{"formula": "monoclinic HfSi₂GeO₈", "sg": "Pm, #6", "xc": "DFT (PBEsol)", "mean bond length between the Si site and its 5 nearest neighbours [Å]": 1.737}